DFT results

rhombohedral BaNi2(AsO4)2 (R-3, #148), 300 K by r2SCAN+U -> third- to second-order force ratio F_3/F_2 in percent at classical thermal displacements 16, percentage of the inverse lifetime of heat-carrying phonons due to four-phonon collisions 9, coherence contribution to lattice thermal conductivity in percent 8
tetragonal Mg2HgCdSe4 (I-42m, #121), 300 K by r2SCAN+rVV10 -> third- to second-order force ratio F_3/F_2 in percent at classical thermal displacements 24, percentage of the inverse lifetime of heat-carrying phonons due to four-phonon collisions 28, coherence contribution to lattice thermal conductivity in percent 6
orthorhombic MnCrO4 (Cmcm, #63), 300 K by r2SCAN+U -> third- to second-order force ratio F_3/F_2 in percent at classical thermal displacements 14, percentage of the inverse lifetime of heat-carrying phonons due to four-phonon collisions 7, coherence contribution to lattice thermal conductivity in percent 4
Ga2SbAs (I-42d), at 300 K by r2SCAN+rVV10 -> third- to second-order force ratio F_3/F_2 in percent at classical thermal displacements 17, percentage of the inverse lifetime of heat-carrying phonons due to four-phonon collisions 10, coherence contribution to lattice thermal conductivity in percent 1